Computed values

Crystal	Symmetry	System	Method	E_vac − E_VBM [eV]
LuTiTaO6	Pna21	(210) surface	r2SCAN	6.30
FeAlN2(120) surface	Pna2_1	-	r2SCAN	4.63
ZnGaGeN3(010) surface	Cc	-	r2SCAN	5.89
magnesium indium selenide(0001) surface	R-3m	-	r2SCAN+rVV10	5.58